compound; symmetry; theory; remark; highest optical phonon frequency at Γ [cm-1]
Bi2P2Se3; R-3m, No. 166; PET-MAD-S 1.6 (machine-learned potential); "doubtful: it relaxed to a cell whose proportions differ from the given one's by over 8%; without LO-TO splitting"; 323